## HfTiN (space group Cmmm), (010) surface, 3.7 Å film
PET-MAD-S 1.6 (machine-learned potential) results
surface energy: 2.67 J/m2

## (010)-oriented LaNiC2 surface (space group Amm2, #38), 6.9 Å thin film
GGA-PBE results
surface energy: 1.55 J/m2

## (001)-oriented CoFe surface (space group P2/c, #13), 8.0 Å thin film
PET-OMat-S (machine-learned potential) results
surface energy: 2.55 J/m2

## Mg2STe (space group P3m1), (11-20) surface, 6.4 Å film
LDA results
remark: doubtful: it includes the strain energy of another functional's geometry
surface energy: 0.51 J/m2

## (100)-oriented PtNi4 surface (space group C2/m, #12), 10.8 Å thin film
MACE-MPA-0 (machine-learned potential) results
surface energy: 2.26 J/m2

## (010)-oriented ordered Hf0.5Zr0.5Si surface (space group Pmc21, #26), 10.6 Å thin film
MACE-MPA-0 (machine-learned potential) results
surface energy: 2.23 J/m2

## (11-20)-oriented MnFe3 surface (space group P-6m2, #187), 6.1 Å thin film
MEAM (force field) results
surface energy: 2.16 J/m2

## (11-20)-oriented HfVN2 surface (space group P-6m2, #187), 8.8 Å thin film
GGA-PBEsol results
surface energy: 2.34 J/m2